Calculated properties

With r2SCAN ΔSCF on r2SCAN+rVV10 geometries, we obtain for a Si atom (in C8H19N2Si; bonded to H and 2 N, and to N of the surface) of reacted SiH2(NHtBu)2 (split into C8H19N2Si (on N and Si), H (on Si) and 2 × H (on N)) on bare β-Si3N4(0001) (coverage 0.67 per nm²) (remark: its lab check passed, but had no case like this; the surface is metastable, as it has a lower form; other products may be lower) an EB(Si 2p3/2) (adsorbate-free surface E_vac = 0, calibrated to one experimental line) of 107.11 eV, a Si 2p3/2 chemical shift referenced to the substrate's own Si 2p3/2 line of 0.30 eV, an initial-state Si 2p3/2 chemical shift referenced to the substrate signal of 0.31 eV and a final-state (screening) contribution to the Si 2p3/2 binding energy shift from the substrate line of -0.01 eV. With r2SCAN+rVV10, we obtain for a C atom (in C5H5; bonded to H and 2 C, and to Ti of the surface; one of 5 alike) of reacted HfCp(NMe2)3 (split into C6H18HfN3 (on Si and Ti) and C5H5 (on Ti)) on bare (001) surface of C54-TiSi2 (at a coverage of 0.64/nm²) (remark: the thin slab distorts; the surface is metastable, as it has a lower form; other products may be lower) a length of the C–H bond of 1.08 angstrom, a shortest C-C bond distance of 1.41 angstrom, a largest bond length d(C–C) of 1.42 angstrom, a C–Ti bond length to the surface of 2.39 angstrom and a z coordinate relative to the highest non-hydrogen atom of the slab without adsorbate of 2.6 angstrom. Calculations on an As vacancy with added 2 F near the interface of Al2O3 on cation-terminated In0.5Ga0.5As(001) (2.0 Å into the In0.5Ga0.5As from interface 1, the upper cation-terminated (001) face of In0.5Ga0.5As against Al2O3) with TASK (remark: one site in one model; the same calculation in HSE06 missed its lab check) yield a Fermi level position above the In0.5Ga0.5As VBM where the stable charge state changes between +1 and -1 of 0.68 eV. With r2SCAN+rVV10, we obtain for SiMe3(NHSiMe3) adsorbed on hydroxylated monoclinic HfO2(-111), with 2.3 terminal OH, 2.3 bridging OH and 2.3 H2O per nm² (associative (non-dissociative) adsorption at 0.76 nm⁻²) a net atoms-in-molecules (Bader) charge on the adsorbate of 0.04 e and a vacuum-level change caused by the adsorbate of -0.31 eV. Calculations on a surface Ge atom (bonded to 3 Si, and to Zn of the adsorbate; 0.4 Å below the adsorbate-free surface's top heavy atom) beside reacted ZnEt2 (split into C2H5Zn (on Ge) and C2H5 (on Si)) on clean, dimerized Si0.5Ge0.5(100) with p(2x2) dimer buckling (at a coverage of 0.82/nm²) with r2SCAN+rVV10 (remark: one random arrangement of the alloy; other products may be lower) yield a shortest Ge–Si bond of 2.41 angstrom, a maximum Ge–Si bond length of 2.45 angstrom and a Ge–Zn bond length to the adsorbate of 2.36 angstrom. With RPBE + harmonic transition-state theory on rescaled r2SCAN geometries and vibrations, we obtain for an additional C atom in a-WN (without quantum tunnelling, averaged across cells) (remark: not checked against measurements; a most stable site has a host atom moved to another place, and a lower one may have been missed; a lower path may have been missed; a cell of the glass isn't fully settled; the settled glass's own saddles weren't calculated, which makes the barrier unsure; an unconverged hop may be higher; for H in metallic glasses such barriers are mostly above the measured ones; a learned potential made the glass; may be off by several orders of magnitude) a log10 of the diffusion coefficient in m²/s at 25 °C of -59.9, a log10 of the diffusion coefficient in m²/s at 100 °C of -49.2 and a log10 of the diffusion coefficient in m²/s at 400 °C of -30.2. With HSE06 on r2SCAN+rVV10 geometries, we obtain for layered hexagonal (held flat) ZnO with Ca on 8.33% of the cation sites (clamped to the wurtzite phase's (0001) plane at +3% biaxial strain, one quasi-random Zn44Ca4O48 cell) (remark: this method missed its lab check) a calculated band gap (counting any defect levels) of 3.09 eV. Calculations on the gas-phase ligand exchange Hf(N(CH3)2)4 + SiCl4 → Hf(N(CH3)2)3Cl + SiCl3N(CH3)2 with transition-state theory with Eckart tunneling on ωB97M-V//ωB97X-D3(BJ) (remark: not checked against measurements; a far lower saddle may exist; overstated, as the saddle lies below the reactants) yield a base-10 logarithm of the high-pressure-limit probability of reaction per collision at 100 °C of -0.9, a base-10 logarithm of the high-pressure-limit probability of reaction per collision at 200 °C of -2.3, a base-10 logarithm of the high-pressure-limit probability of reaction per collision at 300 °C of -3.2 and a base-10 logarithm of the high-pressure-limit probability of reaction per collision at 400 °C of -3.8. With ωB97X-D3(BJ), we obtain for the gas-phase adduct of NiCl2 with HBr preceding protonolysis to NiBrCl and HCl (triplet spin state) a d(Ni–Cl) for the bond broken by the reaction of 2.12 angstrom, a Ni–Cl Mayer BO (bond cleaved in the reaction) of 0.99, a d(H–Br) for the bond broken by the reaction of 1.43 angstrom, a H–Br Mayer BO (bond cleaved in the reaction) of 0.95, a r(Ni–Br) for the bond made in the reaction of 2.53 angstrom and a Mayer bond order (MBO) of the Ni–Br bond created during the reaction of 0.42. With PBEsol on HSE06 geometries, we obtain for the (Al(Si) + Y(Zr)) complex in tetragonal zirconium silicate (I41/amd) (charge -1, spin 1/2, about Cs symmetry, nucleus: Si with 4 O at 1.62 to 1.63 Å, 3.51 Å from the atom with the most spin, mean of 2 alike) a Voronoi spin population of the atom of 0.000 electrons. Calculations on the point defect C(O) in HZO (Pc) (at an O site coordinated by 2 Hf and 2 Zr (mean distance 2.19 Å), magnetic moment 1 μB in charge state +5 and 0 μB in charge state +4) with DD-r2SCAN (remark: it has rearranged away from the named sites; one charge is never the lowest (negative U); an unsure charge correction; a lower structure may be missing; such values missed their lab check) yield an Eem for electron capture at q = +5 (vertical, if radiative) of 2.53 eV and a vertical excitation energy from the defect level to the CBM, initial charge state +4 of 5.77 eV. Calculations on an In atom (bonded to 7 O; to 6 O without the defect; 3.71 Å from the defect) at an O vacancy holding one H (charge -1; as H on metal; the missing O was bonded to 1 Ga and 3 Zn; nearest metals Ga at 1.8 Å, Zn at 1.9 Å, Zn at 2.5 Å, Zn at 2.9 Å and Zn at 3.3 Å) in amorphous In-Ga-Zn oxide (In:Ga:Zn = 2:1:3) with HSE06 on r2SCAN geometries (remark: such values missed their lab check, which had only other elements; a learned potential made the glass; it may ionize in a larger cell; metals trap two of the electrons, and in HSE06 such forms are almost never as stable as charge +1) yield a C_Q(¹¹⁵In) of 174 MHz. With one-shot HSE06 on r2SCAN+rVV10 orbitals and geometries, we obtain for a Pca2_1 ZrO2 (011) slab in vacuum (8 cation layers) (polar c axis, 3 O replaced with F (2 F per O) on each face of a 38 Å² surface cell) (remark: not checked against measurements; the bare film is only metastable) an ionisation energy minus that of the adsorbate-free film (taken from the bulk valence band edge, mean of both sides) of 2.97 eV. With r2SCAN ΔSCF on r2SCAN+rVV10 geometries, we obtain for a Hf atom (in C4H13HfN2O; bonded to O and 2 N, and to 2 O of the surface) of the adsorbed product of the step O-Hf(NMe2)3* + H2O → O-Hf(NMe2)2(OH)* + HNMe2 (earlier: Hf(NMe2)4 binds at O-H and loses NMe2 as HNMe2) on a-InGaZnO4 (6.9 OH/nm²) (at a coverage of 0.86/nm²) (remark: not checked against measurements; one small patch, and a learned potential made the glass; the surface is metastable, as it has a lower form; the product may have lower forms; less sure for a transition metal in a compound) a Hf 4f7/2 core-level shift referenced to Hf bound to 4 N in gaseous TDMAH of 0.49 eV, an initial-state Hf 4f7/2 binding-energy shift with respect to Hf bonded to 4 N in the gas-phase Hf(NMe2)4 molecule of 1.10 eV and a final-state (screening) contribution to the Hf 4f7/2 core-level shift relative to Hf bonded to 4 N in gaseous Hf(NMe2)4 of -0.61 eV. Calculations on the reaction O-V(NEtMe)3* → O-V(NEtMe)(NMeCHMe)* + HNEtMe (hydrogen transfer between ligands; following O-H* + V(NEtMe)4 → O-V(NEtMe)3* + HNEtMe; the grafted V is bonded to one O of the surface) on hydroxylated α-cristobalite SiO2(101) with 4.9 single silanols per nm² (1.63 nm² simulation cell) with ωB97M-V//r2SCAN+rVV10 with a CCSD(T) cluster correction (remark: not checked against measurements) yield a forward reaction barrier, Ea,fwd of 1.78 eV, a backward barrier from the adsorbed products of 1.10 eV and a ΔE‡_overall, largest rise from any state to a subsequent one, desorption step included of 1.78 eV. With detailed balance with unit sticking on rev-vdW-DF2, we obtain for AlH2Cl adsorbed on Al/Cu-terminated η2-CuAl(001) (axes b < c < a) (remark: this method missed its lab check on binding energies) a log10 k_des(200 °C) in s⁻¹ of -4.7, a log10 k_des(300 °C) in s⁻¹ of -0.9 and a log10 k_des(400 °C) in s⁻¹ of 1.6. Calculations on an O vacancy with added H and OH near the interface of SiO2 on the polar faces of 4H-SiC (0.9 Å into the amorphous SiO2 from interface 1, the Si face (0001) of 4H-SiC against SiO2) with HSE06 (remark: one site in one model; this method missed its lab check) yield an isotropic hyperfine coupling constant A_iso of the 29Si nucleus with the most spin density, charge state -1 of -53.0 MHz. With harmonic transition-state theory on r2SCAN+rVV10//rev-vdW-DF2, we obtain for the reaction Rh(EtCp)(cod)* + O* → Rh(cyclo[C(CHCH3)CHCHCHCH])(cod)* + OH* on Rh(111) (cod: 1,5-cyclooctadiene) (remark: the same calculation in rev-vdW-DF2 missed its lab check on barriers; an adsorbate's ring lies on the surface, and has nearly left its metal; the barrier may be too low, as DFT didn't follow the whole path; the slab's lower magnetic state isn't used) a log10 of the backward rate constant in site⁻¹ s⁻¹ at 300 °C and unit coverages of -10.3. Calculations on the point defect Cu(Zn) in cubic Zn4SeS3 (P-43m) (ordered alloy) with r²SCAN yield a Q_Bader(Cu), q = 0 of 0.67 e and a Q_Bader(Cu), q = -1 of 0.49 e. With r²SCAN, we obtain for Hf on Y's site next to interstitial O in cubic Y2O3 (Ia-3) (charge -2, C1 symmetry, local vibrational mode: the highest of 3, mainly a stretch of Hf-O) (remark: its lab check passed, but had no case like this) a harmonic ¹⁶O → ¹⁸O isotope shift for the defect O atom of -10.2 cm-1 and a harmonic mode shift Δν upon ¹⁸O labeling of one ¹⁶O site 2.53 Å away from the defect O of -10.1 cm-1. With r2SCAN+rVV10//rev-vdW-DF2, we obtain for dissociation of adsorbed Ir(acac)(CO)2 into Ir(acac)(CO)* and CO* on iridium(111) bearing a NH precoverage of 5.6 nm⁻² (1.61 nm² cell, acac: acetylacetonate) (remark: the same calculation in rev-vdW-DF2 missed its lab check on clean surfaces' barriers; the layer has a lower arrangement that the search missed; the search may have missed a lower arrangement of the layer) an activation energy from the adsorbed reactant of 0.83 eV, an ETS − E(gas-phase reactant) of -2.13 eV and an ETS(covered) − ETS(clean), both relative to the gas phase of 1.08 eV. Calculations on the (Fe(Ga) + Zn(Ga)) complex in β-gallium(III) oxide (charge +1, spin 3/2, on the Ga site with 4 O at a mean 1.84 Å and the Ga site with 6 O at a mean 2.00 Å, about C1 symmetry, nucleus: Fe with 6 O at 1.72 to 2.00 Å, part of the defect and with the most spin) with HSE06 (remark: the ground state is unsure) yield a Voronoi spin population of the atom of 2.757 electrons, a local s-channel spin population (PAW-sphere projection) of 0.015 electrons, a net p-electron spin within the atom's projector augmented-wave sphere of 0.023 electrons and a d-orbital spin population in the atom's PAW sphere of 2.694 electrons. Calculations on P21/c-phase HfO2 doped with strontium (3.12% of cations), with oxygen vacancies on 1.56% of oxygen sites for charge compensation and on another 3.12% without compensation (relaxed lattice parameters and positions (zero stress), one Hf31SrO61 SQS, no configurational averaging) with HSE06 on r2SCAN+rVV10 geometries (remark: not checked against measurements) yield an E − E_Pca2_1 of -46.3 meV per formula unit. Calculations on indiffusion of atomic oxygen at the aluminum/ruthenium-terminated RuAl(110) surface (most weakly bound O adatom at a coverage of 10.5 atoms/nm² (8 per cell), the rest remaining adsorbed, from its most stable surface site to its most stable subsurface site within 2.15 Å of the surface) with BEEF-vdW + harmonic transition-state theory on rescaled rev-vdW-DF2 geometries and vibrations (remark: not checked against measurements; the saddle leads to a state with another adatom moved) yield a decimal logarithm of the rate constant k in reciprocal seconds at 200 °C of -0.1, a decimal logarithm of the rate constant k in reciprocal seconds at 300 °C of 2.2 and a decimal logarithm of the rate constant k in reciprocal seconds at 400 °C of 3.8.